| compound | space group | system | observed | functional | remark | result |
|---|---|---|---|---|---|---|
| CaRuIrSi2 | I-4m2 | - | - | DFT-PBEsol | - | bulk modulus B_0 142 GPa |
| orthorhombic Nb4N3 | #69 | - | NbN0.75 (alloy): band gap = 0 eV (metallic, no gap) | DFT-HSE06 | - | theoretical E_gap 0.0 eV |
| CaRuCuSi2 | - | slab model of the (100) surface, about 8 Å thick, with La for the outermost Ca | - | BLYP | doubtful | electronic density of states near the Fermi level (within about 0.2 eV) 0.521 states/eV per atom |
| monoclinic TaW2S3Se3 | #8 | two-dimensional (2D) nanosheet, 1 layer | - | PET-MAD-S 1.6 (machine-learned potential) | doubtful: it includes the strain energy of another functional's geometry | formation energy -0.9 eV atom⁻¹ |
| triclinic H4MnPO5F | #2 | Cr atom occupying a Mn lattice site, 1 in 4 | - | rVV10 | - | net magnetic moment of the simulation cell (spin only) 19 Bohr magnetons; maximum spin magnetic moment on a single atom 4.361 Bohr magnetons |
| wolframite-type InVO4 | P2/c | Sc substituting for V, 1 in 4 | - | PBEsol+SOC | - | net magnetic moment of the simulation cell (spin only) 0.001 Bohr magnetons; maximum spin magnetic moment on a single atom 0.000 Bohr magnetons |
| LaAgAl4Ge2 | R-3m | neutral Ge-on-Al antisite (4-fold site), 32-atom cell, from the pure elements | - | DFT-PBEsol | - | formation enthalpy 0.8 eV |
| orthorhombic Sr2Ag4GaSn3 | #21 | La atom occupying a Sr lattice site, 1 in 6 | - | DFT-PBEsol | - | ΔE_sub -0.5 eV |
| PtZn3 | Pm-3m | - | - | DFT-HSE06 | - | electronic density of states near the Fermi level (within about 0.4 eV) 0.239 states/eV per atom |
| Ag4Cu | P4/nmm | - | - | DFT-PBEsol | - | electronic density of states near the Fermi level (within about 0.2 eV) 0.287 states/eV per atom |
| HfNb3O6 | R-3 | La substituting for Hf, 1 in 4 | - | DFT-r2SCAN | - | net magnetic moment of the simulation cell (spin only) 1 Bohr magnetons; maximum spin magnetic moment on a single atom 0.125 Bohr magnetons |
| cubic Cu3AsS4 | #215 | Ag atom occupying an As lattice site, 1 in 4 | - | vdW-DF-cx | doubtful: it includes the strain energy of another functional's geometry | ΔE_sub 0.7 eV |
| RhCoP | P4/nmm | - | - | HSE03 | - | electronic density of states near the Fermi level (within about 0.4 eV) 0.591 states/eV per atom |
| orthorhombic ScZr2In3(100) slab | #65 | 8.8 Å film | - | HSE12+SOC | - | work function Φ 3.9 eV |
| cubic ThNiPb(110) slab | #216 | 11.6 Å film | - | HSEsol+SOC | - | theoretical E_gap 0.0 eV |
| tetragonal MgZr2Ti | #123 | - | - | r2SCAN+D3(BJ) | - | electronic density of states near the Fermi level (within about 0.4 eV) 0.849 states/eV per atom |
| orthorhombic Zr4CoNi | #67 | - | - | DFT-r2SCAN | - | formation energy -0.2 eV atom⁻¹ |
| trigonal HfV3Ga2N2 | #156 | P atom occupying a N lattice site (next to 3 Hf and 3 V), 1 in 8 | - | DFT-HSE06 | - | ΔE_sub 1.8 eV |
| tetragonal Ca5Zn4Ge(110) slab | #123 | 7.6 Å film | - | DFT-PBEsol | - | surface formation energy 0.8 J/m² |
| orthorhombic VBiO3 | #62 | - | - | r2SCAN+rVV10 | - | magnetization M 0.4 Bohr magnetons per atom |
| rhombohedral Co2Cu5 | #166 | - | - | DFT-r2SCAN | - | formation energy 0.0 eV atom⁻¹ |
| orthorhombic Pt2Cu5Ge(100) slab | #55 | 10.5 Å film | - | HSEsol | - | electronic density of states near the Fermi level (within about 0.2 eV) 0.229 states/eV per atom |
| orthorhombic strontium orthogermanate (Sr2GeO4) | #70 | (010)-oriented surface, 13.0 Å film | - | OFR2 | - | theoretical smallest direct gap 2.715 eV |
| orthorhombic SnGeO4(100) slab | #47 | 7.6 Å film | - | BEEF-vdW | - | E_vac − E_CBM 6.3 eV |
| Ti3TaRu4 | P4/mmm | (110) surface, 6.5 Å film | - | DFT-PBEsol | - | surface formation energy 2.7 J/m² |
| orthorhombic Pt5In(010) slab | #65 | 11.9 Å film | - | optB88-vdW | - | work function Φ 5.8 eV |
| NbMoSn4 | I4/mcm | - | - | SG4 | - | electronic density of states near the Fermi level (within about 0.4 eV) 0.596 states/eV per atom |
| rhombohedral cesium strontium bromide (CsSrBr3) | #161 | (11-20)-oriented surface, 4.2 Å film | - | HSEsol | - | E_vac − E_VBM 7.0 eV |
| 1T-cobalt diselenide | - | - | - | DFT-r2SCAN | - | electronic density of states near the Fermi level (within about 0.2 eV) 0.564 states/eV per atom; average electron speed at the Fermi level 4.510 10⁵ m/s |
| triclinic SrCaWO5 | #1 | - | - | WC | doubtful: it includes the strain energy of another functional's geometry | ΔH_mix relative to Ca2WO5 (C2) and Sr2WO5 (C2) 10.60 meV/atom |
| monoclinic Ca2MgCoRh | #15 | - | - | optB88-vdW+SOC | - | magnetization M 0.2 Bohr magnetons per atom |
| Ti2W | I4/mmm | neutral B interstitial, 27-atom cell, Ti-rich | - | mBEEF | doubtful: it includes the strain energy of another functional's geometry | formation enthalpy 0.0 eV |